Calculated properties

## MnPtNi2 (space group P2/m, no. 10)
GGA-PBE results
average nearest-neighbor distance at the 12-coordinate Mn site: 2.635 Å